When Hg replacing Si in 4H-SiC (4H polytype, charge +1, spin 3/2, on the hexagonal site of Si, about C3v symmetry, nucleus: Si with 4 C at 1.86 to 1.89 Å, 1.86 Å from the atom with the most spin, mean of 6 alike) is calculated with HSE06 (remark: the isotropic part lacks core polarization), the ²⁹Si isotropic hyperfine coupling constant is 7.46 MHz and the ²⁹Si dipolar hyperfine coupling T (A∥ = a_iso + 2T) is -0.35 MHz.